First-principles data

As1 Cu1 Ge1 Te1 (R3m, no. 160) was studied in PBEsol + spin-orbit coupling, where its bulk resistivity at room temperature equals 53.0 uOhm cm. Ba2 Bi1 Lu1 O6 (R-3, no. 148) was studied in r2SCAN, where its mean energy of the longitudinal polar phonons equals 51 meV. Within r2SCAN+rVV10, Cr1 O6 Pd2 (P-1, no. 2) is found to have a 1D u_rms(Pd) at 0 K of 0.031 angstrom, a 1D u_rms(Cr) at 0 K of 0.045 angstrom and a 1D u_rms(O) at 0 K of 0.053 angstrom. Within r2SCAN, Ba1 O9 Si3 Sr2 (P-1, no. 2) (at 300 K) is found to have a κ_ph of 1.5 W m⁻¹ K⁻¹, a lattice thermal conductivity κ_l in the absence of isotopic disorder of 1.5 W m⁻¹ K⁻¹, a lattice thermal conductivity at a grain size of 100 nm of 1.2 W m⁻¹ K⁻¹, a lattice thermal diffusivity of 0.74 mm²/s, a volumetric specific heat at constant volume of 2.00 MJ/(m³ K) and a mode-heat-capacity-weighted average anharmonic linewidth as a percentage of frequency of 2.5. Within r2SCAN, VBe12 (I4/mmm) is found to have an average vibrational frequency of the vanadium atoms of 249 cm-1 and an average vibrational frequency of the beryllium atoms of 530 cm-1. Within r2SCAN + spin-orbit coupling, electron transport in K2 Pd1 S2 (Immm, no. 71) (remark: The undoped crystal's own electrons and holes change the coefficient by 10 μV/K or more up to 10¹⁸ per cm³ at 900 K, and the second set's often at heavier doping and lower temperature too. Those values hang on the gap, and on giving electrons and holes the same relaxation time. r2SCAN usually makes a gap too narrow. HSE06 gives these bands a gap of 2.24 eV) is found to have a thermoelectric power at 900 K and a carrier density of 1e+18 cm⁻³ of -688 μV K⁻¹, a thermoelectric power at 900 K and a carrier density of 1e+19 cm⁻³ of -540 μV K⁻¹, a thermoelectric power at 900 K and a carrier density of 1e+20 cm⁻³ of -343 μV K⁻¹ and a thermoelectric power at 900 K and a carrier density of 1e+21 cm⁻³ of -149 μV K⁻¹. Electrons in K2PdH4 (I4/mmm) was studied in HSE06 + spin-orbit coupling, where its max. power factor/τ (Seebeck magnitude ≥ 100 μV/K, T = 300 K) equals 4.1 ×10¹⁰ W/(m K² s) and its max. power factor/τ (Seebeck magnitude ≥ 100 μV/K, T = 600 K) equals 19 ×10¹⁰ W/(m K² s). Within r2SCAN, Cs1 K1 Li12 Na2 O16 Si4 (I4/m, no. 87) is found to have a 1D u_rms(Cs) at 0 K of 0.043 angstrom, a 1D u_rms(K) at 0 K of 0.055 angstrom, a 1D u_rms(Na) at 0 K of 0.066 angstrom, a 1D u_rms(Li) at 0 K of 0.088 angstrom, a 1D u_rms(Si) at 0 K of 0.043 angstrom and a 1D u_rms(O) at 0 K of 0.061 angstrom. Ta2 Te3 (C2/m, no. 12) (at 600 K) was studied in r2SCAN+rVV10, where its wavenumber below which modes carry 50% of the heat in a polycrystal with 100 nm grains equals 40 cm-1 and its wavenumber below which modes carry 90% of the heat in a polycrystal with 100 nm grains equals 113 cm-1. Within r2SCAN+U, fayalite (Fe2SiO4) (at 600 K) is found to have a single-grain lattice thermal conductivity κ_l (a axis, 100 nm grain) of 1.3 W m⁻¹ K⁻¹, a lattice thermal conductivity along the b axis within a single 100 nm grain of 2.8 W m⁻¹ K⁻¹ and a c-axis lattice thermal conductivity of a single 100 nm grain of 2.4 W m⁻¹ K⁻¹. Within r2SCAN+U and HSE06, Ni2GeF8 (C2/m) is found to have a centre of the most intense infrared absorption band of 581 cm-1, a maximum IR mode intensity of 535 km/mol, a total IR intensity of 2686 km/mol and a highest polar LO phonon frequency of 697 cm-1. Within r2SCAN + spin-orbit coupling, electrons in Li3AuO3 (P42/mnm) is found to have a peak thermoelectric power factor per relaxation time at 300 K of 11 ×10¹⁰ W/(m K² s), a peak thermoelectric power factor per relaxation time at 600 K of 18 ×10¹⁰ W/(m K² s) and a peak thermoelectric power factor per relaxation time at 900 K of 19 ×10¹⁰ W/(m K² s). As4 Hf1 Pd4 Zr2 (Pm, no. 6) was studied in HSE06 + spin-orbit coupling, where its undoped conductivity σ divided by scattering time τ at 300 K equals 24 ×10¹⁸ per Ω m s, its undoped conductivity σ divided by scattering time τ at 600 K equals 25 ×10¹⁸ per Ω m s and its undoped conductivity σ divided by scattering time τ at 900 K equals 28 ×10¹⁸ per Ω m s. Al2 Ge1 Te1 (I-42d, no. 122) was studied in HSE06 + spin-orbit coupling, where its undoped conductivity σ along lattice vector a divided by scattering time τ at 900 K equals 0.0011 ×10¹⁸ per Ω m s and its c-axis electrical conductivity per relaxation time σ/τ of the undoped material at 900 K equals 0.00076 ×10¹⁸ per Ω m s. TlSmSe2 (R-3m) was studied in r2SCAN+rVV10 and r2SCAN, where its electron–LO-phonon coupling constant α_e equals 2.22, its electron polaron binding energy E_p equals 45 meV, its polaron effective mass m*_p (electron) equals 1.3 m0, its hole–LO-phonon Fröhlich coupling α_h equals 1.19, its hole polaron binding energy equals 24 meV and its hole polaron effective mass equals 0.33 m0. Within r2SCAN, hexagonal WO3 (P6_3/mcm, no. 193) (remark: has imaginary modes; without LO-TO splitting) is found to have an ω_max(Γ) of 1056 cm-1.